{"formula": "InGaNSb", "sg": "R3m, no. 160", "case": "+2% biaxial strain in the (0001) plane, other dimensions held", "xc": "PBE", "remark": "doubtful", "Fermi-surface average of v_F [10⁵ m/s]": 4.392, "total energy per atom referenced to zero strain [meV/atom]": 7.283}
{"formula": "NiAg", "sg": "R3̄m, no. 166", "case": "at 1.5 GPa", "xc": "PBE", "Fermi-surface average of v_F [10⁵ m/s]": 3.039, "highest spin moment of any atom [μ_B]": 0.366}
{"formula": "InAlNAs", "sg": "R3m, no. 160", "case": "on the lattice of InGaNAs", "xc": "optB88-vdW", "remark": "doubtful", "Fermi-surface average of v_F [10⁵ m/s]": 3.651}
{"formula": "L12 Pt3Ag", "sg": "Pm-3m", "xc": "WC", "remark": "doubtful", "Fermi-surface average of v_F [10⁵ m/s]": 4.053}
{"formula": "CoAl₃", "sg": "Pm3̄m, no. 221", "xc": "PBEsol", "remark": "doubtful", "Fermi-surface average of v_F [10⁵ m/s]": 5.510}
{"formula": "AuCu3-type YTl3", "sg": "Pm-3m", "xc": "LDA", "Fermi-surface average of v_F [10⁵ m/s]": 7.474, "VRH shear modulus G [GPa]": 22.03, "Young's modulus (Voigt–Reuss–Hill average) [GPa]": 59.35, "C11 [GPa]": 87.20, "C12 [GPa]": 53.29, "C44 [GPa]": 26.25}
{"formula": "Ir₂GaSn", "sg": "P6̄m2, no. 187", "xc": "r²SCAN", "Fermi-surface average of v_F [10⁵ m/s]": 5.755}
{"formula": "IrAl", "sg": "Pm3̄m, no. 221", "case": "on the lattice of CoAl", "xc": "PBEsol", "Fermi-surface average of v_F [10⁵ m/s]": 4.856}
{"formula": "InGaNAs", "sg": "P3m1, no. 156", "xc": "PBE", "remark": "doubtful", "Fermi-surface average of v_F [10⁵ m/s]": 3.488}
{"formula": "MnFePt₂", "sg": "P4/mmm, no. 123", "xc": "r²SCAN", "remark": "not the ground state; doubtful", "Fermi-surface average of v_F [10⁵ m/s]": 5.361}
{"formula": "NiAgCu", "sg": "P3m1, no. 156", "xc": "r²SCAN", "remark": "doubtful", "Fermi-surface average of v_F [10⁵ m/s]": 5.355}
{"formula": "ordered NiSe₀.₅S₀.₅", "sg": "P6̄m2, no. 187", "xc": "PBE", "Fermi-surface average of v_F [10⁵ m/s]": 3.685}
{"formula": "D022 vanadium trialuminide", "xc": "LAK", "Fermi-surface average of v_F [10⁵ m/s]": 2.271}
{"formula": "CrB-type CaSi", "sg": "Cmcm", "xc": "PBE", "remark": "doubtful", "Fermi-surface average of v_F [10⁵ m/s]": 3.488}
{"formula": "rocksalt silver fluoride", "sg": "Fm3̄m, no. 225", "case": "+1.2% uniaxial strain along [001]", "xc": "TPSS", "Fermi-surface average of v_F [10⁵ m/s]": 2.195}
{"formula": "ordered Si₀.₅Sn₀.₅", "sg": "P3̄m1, no. 164", "xc": "MS2", "Fermi-surface average of v_F [10⁵ m/s]": 4.731}